Simulation summary

Compound	Symmetry	Case	Functional	Result	observed
orthorhombic V2Rh3Pt3	No. 47	-	r²SCAN	Fermi-level DOS projected onto V 3d orbitals (per eV per V atom) 1.39; Fermi-level DOS projected onto Rh 4d orbitals (per eV per Rh atom) 0.92; Fermi-level DOS projected onto Pt 5d orbitals (per eV per Pt atom) 0.62	-
K3PrTb2Se6	C2/m	-	r²SCAN+rVV10	electron DOS mass m_de 1.3 m_e; CB effective density of states at 300 K 3.9e+19 cm⁻³; ΔE to next CB 0.36 eV; hole eff. mass 0.72 m_e; m_dh* 1.4 m_e; valence band effective density of states N_v at 300 K 3.9e+19 cm⁻³	-
tetragonal YMg2Al	No. 123	-	r²SCAN	formation energy from the elements -0.22 eV atom⁻¹	-
CaCr2O7	P21	-	r²SCAN	average Bader charge of Ca 1.67 e; average Bader charge of Cr 2.20 e; average Bader charge of O -0.87 e	-
tetragonal Cu2InGaTe4	No. 82	-	r²SCAN+rVV10	stiffness matrix element C11 75.4 GPa; stiffness matrix element C12 44.7 GPa; stiffness matrix element C13 44.4 GPa; stiffness matrix element C33 75.0 GPa; stiffness matrix element C44 33.1 GPa; stiffness matrix element C66 33.6 GPa	-
orthorhombic BaAsSe3	No. 33	-	r²SCAN+rVV10	mean Ba Bader volume 27.2 Å³; mean As Bader volume 19.6 Å³; mean Se Bader volume 33.6 Å³	-
monoclinic Ti4GaAl	No. 12	-	r²SCAN	mean imaginary dielectric constant ε₂ due to interband transitions at wavelengths of 800 to 2500 nm 38	-
triclinic Tl2AuSbBr6	No. 1	121Sb Mössbauer spectrum	r²SCAN+rVV10	Sb Mössbauer isomer shift with respect to InSb -9.28 mm/s; quadrupolar coupling constant at the Sb nucleus -0.70 mm/s; main component V_zz of the EFG tensor at Sb 1.60 ×10²¹ V/m²; (V_xx − V_yy)/V_zz at the Sb site 0.83	-
rhombohedral InAlCr2O6	No. 146	-	r²SCAN+U	average Bader charge of In 1.96 e; average Bader charge of Al 2.58 e; average Bader charge of Cr 1.87 e; average Bader charge of O -1.38 e	-
trigonal CsScPuBr6	No. 149	-	r²SCAN+U	saturation magnetisation μ_0M_s 0.18 T	-
cubic Co2VGa	No. 225	-	r²SCAN + SOC	spin magnetisation 0.50 T	saturation moment per atom = 0.487 μB (L2_1)
GdCu2In	Fm-3m	-	r²SCAN	d ln M/d ln V 0.03; inverse volume compressibility 91.2 GPa	-